Calculated properties

At the r²SCAN level, HfNiPd2 (P4/mmm) shows a per-atom electron population of the occupied Hf(5d) states of 2.9, a Hf 5d-band center vs. EF (occupied states) of -4.13 eV, a per-atom electron population of the occupied Ni(3d) states of 8.9, a Ni 3d-band center vs. EF (occupied states) of -2.38 eV, a per-atom electron population of the occupied Pd(4d) states of 9.2 and a Pd 4d-band center vs. EF (occupied states) of -4.55 eV.
According to r2SCAN+rVV10, CsRb2InSb2 (Ibam) has a per-atom electron population of the occupied Cs(5p) states of 6.0, a barycentre of the filled part of the Cs 5p band referenced to the valence band edge Ev of -9.82 eV, a per-atom electron population of the occupied Rb(4p) states of 6.0, a barycentre of the filled part of the Rb 4p band referenced to the valence band edge Ev of -12.10 eV, a per-atom electron population of the occupied In(5s) states of 1.2 and a barycentre of the filled part of the In 5s band referenced to the valence band edge Ev of -5.23 eV.
At the r²SCAN level, Ni4Ga3Si (R3) shows a per-atom electron population of the occupied Ni(3d) states of 8.9, a Ni 3d-band center vs. EF (occupied states) of -2.55 eV, a per-atom electron population of the occupied Ga(4s) states of 1.1, a Ga 4s-band center vs. EF (occupied states) of -7.64 eV, a per-atom electron population of the occupied Ga(4p) states of 2.4 and a Ga 4p-band center vs. EF (occupied states) of -4.94 eV.
At the r²SCAN level, Y3Rh2IrZn3 (P-62m) shows a per-atom electron population of the occupied Y(4d) states of 2.2, an Y 4d-band center vs. EF (occupied states) of -2.59 eV, a per-atom electron population of the occupied Rh(4d) states of 8.6, a Rh 4d-band center vs. EF (occupied states) of -2.39 eV, a per-atom electron population of the occupied Ir(5d) states of 8.5 and an Ir 5d-band center vs. EF (occupied states) of -2.46 eV.
According to r2SCAN+rVV10, C24H12Cl4N4O2S8 (P-1) has a per-atom electron population of the occupied N(2p) states of 3.5, a N 2p-band center vs. EF (occupied states) of -5.90 eV, a per-atom electron population of the occupied S(3p) states of 3.7, a S 3p-band center vs. EF (occupied states) of -5.31 eV, a per-atom electron population of the occupied Cl(3p) states of 5.0 and a Cl 3p-band center vs. EF (occupied states) of -4.99 eV.
According to r²SCAN, Mg7In2Ga2 (C2/m) has a per-atom electron population of the occupied In(5s) states of 1.5, an In 5s-band center vs. EF (occupied states) of -5.44 eV, a per-atom electron population of the occupied In(5p) states of 2.8, an In 5p-band center vs. EF (occupied states) of -2.98 eV, a per-atom electron population of the occupied Ga(4s) states of 1.6 and a Ga 4s-band center vs. EF (occupied states) of -6.09 eV.
At the r²SCAN level, SrLa3Au4 (P4/mmm) shows a per-atom electron population of the occupied La(5d) states of 2.3, a La 5d-band center vs. EF (occupied states) of -2.36 eV, a per-atom electron population of the occupied La(4f) states of 0.2, a La 4f-band center vs. EF (occupied states) of -2.13 eV, a per-atom electron population of the occupied Au(5d) states of 9.6 and an Au 5d-band center vs. EF (occupied states) of -4.78 eV.
At the r²SCAN level, Sc6PtCu5 (Cmmm) shows a per-atom electron population of the occupied Sc(3d) states of 1.9, a Sc 3d-band center vs. EF (occupied states) of -2.07 eV, a per-atom electron population of the occupied Pt(5d) states of 9.0, a Pt 5d-band center vs. EF (occupied states) of -4.00 eV, a per-atom electron population of the occupied Cu(3d) states of 9.7 and a Cu 3d-band center vs. EF (occupied states) of -3.32 eV.
According to r2SCAN+rVV10, C8H5BrCl3N3 (P2_1/m) has a per-atom electron population of the occupied C(2p) states of 2.5, a barycentre of the filled part of the C 2p band referenced to the valence band edge Ev of -5.36 eV, a per-atom electron population of the occupied H(1s) states of 0.7, a barycentre of the filled part of the H 1s band referenced to the valence band edge Ev of -5.31 eV, a per-atom electron population of the occupied N(2p) states of 3.2 and a barycentre of the filled part of the N 2p band referenced to the valence band edge Ev of -4.63 eV.
According to r2SCAN+U, YFeGe2O7 (C2/m) has a per-atom electron population of the occupied Y(4d) states of 1.1, a barycentre of the filled part of the Y 4d band referenced to the valence band edge Ev of -2.89 eV, a per-atom electron population of the occupied Fe(3d) states of 5.6, a barycentre of the filled part of the Fe 3d band referenced to the valence band edge Ev of -5.40 eV, a per-atom electron population of the occupied Ge(4s) states of 0.5 and a barycentre of the filled part of the Ge 4s band referenced to the valence band edge Ev of -7.15 eV.
According to r²SCAN, Ac2Au4ZnSi3 (P-4m2) has a per-atom electron population of the occupied Ac(6d) states of 2.5, an Ac 6d-band center vs. EF (occupied states) of -3.15 eV, a per-atom electron population of the occupied Ac(5f) states of 0.5, an Ac 5f-band center vs. EF (occupied states) of -3.60 eV, a per-atom electron population of the occupied Au(5d) states of 9.5 and an Au 5d-band center vs. EF (occupied states) of -5.42 eV.
According to r²SCAN, Na2PtIr2Se6 (C2/m) has a per-atom electron population of the occupied Pt(5d) states of 8.4, a barycentre of the filled part of the Pt 5d band referenced to the valence band edge Ev of -3.82 eV, a per-atom electron population of the occupied Ir(5d) states of 7.7, a barycentre of the filled part of the Ir 5d band referenced to the valence band edge Ev of -2.34 eV, a per-atom electron population of the occupied Se(4p) states of 4.5 and a barycentre of the filled part of the Se 4p band referenced to the valence band edge Ev of -3.36 eV.
At the r²SCAN level, V5Fe4Ru (P4/mmm) shows a per-atom electron population of the occupied V(3d) states of 3.9, a V 3d-band center vs. EF (occupied states) of -2.42 eV, a per-atom electron population of the occupied Fe(3d) states of 6.7, a Fe 3d-band center vs. EF (occupied states) of -3.02 eV, a per-atom electron population of the occupied Ru(4d) states of 7.3 and a Ru 4d-band center vs. EF (occupied states) of -3.51 eV.
According to r²SCAN, SrBi2F8 (C2/m) has a per-atom electron population of the occupied Bi(6s) states of 1.9, a barycentre of the filled part of the Bi 6s band referenced to the valence band edge Ev of -7.11 eV, a per-atom electron population of the occupied Bi(6p) states of 0.9, a barycentre of the filled part of the Bi 6p band referenced to the valence band edge Ev of -4.19 eV, a per-atom electron population of the occupied F(2p) states of 5.7 and a barycentre of the filled part of the F 2p band referenced to the valence band edge Ev of -2.77 eV.
At the r²SCAN level, Y4GaBi (C2/c) shows a per-atom electron population of the occupied Y(4d) states of 2.0, an Y 4d-band center vs. EF (occupied states) of -1.53 eV, a per-atom electron population of the occupied Ga(4s) states of 1.1, a Ga 4s-band center vs. EF (occupied states) of -6.30 eV, a per-atom electron population of the occupied Ga(4p) states of 2.5 and a Ga 4p-band center vs. EF (occupied states) of -1.79 eV.
According to r²SCAN, ZnTiWO6 (P-31c) has a per-atom electron population of the occupied O(2p) states of 4.9 and a barycentre of the filled part of the O 2p band referenced to the valence band edge Ev of -2.50 eV.
At the r²SCAN level, CaNi6As4 (P-6m2) shows a per-atom electron population of the occupied Ni(3d) states of 8.9, a Ni 3d-band center vs. EF (occupied states) of -2.19 eV, a per-atom electron population of the occupied As(4s) states of 1.7, an As 4s-band center vs. EF (occupied states) of -12.33 eV, a per-atom electron population of the occupied As(4p) states of 3.9 and an As 4p-band center vs. EF (occupied states) of -4.76 eV.
According to r2SCAN+rVV10, Ba3Si2P4 (C2/c) has a per-atom electron population of the occupied Ba(5p) states of 6.0, a barycentre of the filled part of the Ba 5p band referenced to the valence band edge Ev of -13.03 eV, a per-atom electron population of the occupied Si(3p) states of 2.5, a per-atom electron population of the occupied P(3p) states of 4.4 and a barycentre of the filled part of the P 3p band referenced to the valence band edge Ev of -1.83 eV.
At the r²SCAN level, Dy2Pt9Ge3 (C2/c) shows a per-atom electron population of the occupied Dy(5d) states of 2.1, a Dy 5d-band center vs. EF (occupied states) of -3.64 eV, a per-atom electron population of the occupied Pt(5d) states of 9.0, a Pt 5d-band center vs. EF (occupied states) of -3.67 eV, a per-atom electron population of the occupied Ge(4s) states of 1.4 and a Ge 4s-band center vs. EF (occupied states) of -10.04 eV.
According to r²SCAN, TiPd6Au5 (Cmmm) has a per-atom electron population of the occupied Ti(3d) states of 2.6, a Ti 3d-band center vs. EF (occupied states) of -2.70 eV, a per-atom electron population of the occupied Pd(4d) states of 9.4, a Pd 4d-band center vs. EF (occupied states) of -2.58 eV, a per-atom electron population of the occupied Au(5d) states of 9.7 and an Au 5d-band center vs. EF (occupied states) of -4.28 eV.
At the r²SCAN level, VCrMnSi (F-43m) shows a per-atom electron population of the occupied Si(3p) states of 3.1 and a Si 3p-band center vs. EF (occupied states) of -4.57 eV.
At the r2SCAN+rVV10 level, FrBiCl14 (P1) shows a per-atom electron population of the occupied Bi(6s) states of 1.9, a barycentre of the filled part of the Bi 6s band referenced to the valence band edge Ev of -9.05 eV, a per-atom electron population of the occupied Bi(6p) states of 1.8, a per-atom electron population of the occupied Cl(3p) states of 5.1 and a barycentre of the filled part of the Cl 3p band referenced to the valence band edge Ev of -2.10 eV.
According to r²SCAN, Sc2HfGa6 (P6/mmm) has a per-atom electron population of the occupied Ga(4p) states of 2.3 and a Ga 4p-band center vs. EF (occupied states) of -3.98 eV.
According to r2SCAN+rVV10, Al2GeTe4 (I-4) has a per-atom electron population of the occupied Te(5p) states of 4.3 and a barycentre of the filled part of the Te 5p band referenced to the valence band edge Ev of -3.10 eV.